DFT results

Recoil-free γ-ray resonance absorption by iridium-193 in Al4PdIrY2 in Amm2 was studied in r2SCAN meta-GGA, where its ΔE_Q(Ir) equals -1.21 mm/s, its V_zz at the Ir nucleus equals -7.48 ×10²¹ V/m² and its (V_xx − V_yy)/V_zz at the Ir site equals 0.55.

Within r2SCAN meta-GGA, the 193Ir Mössbauer spectrum of CoIr2 in I4/mmm is found to have a ΔE_Q(Ir) of 0.78 mm/s, a V_zz at the Ir nucleus of 5.04 ×10²¹ V/m² and a (V_xx − V_yy)/V_zz at the Ir site of 0.00.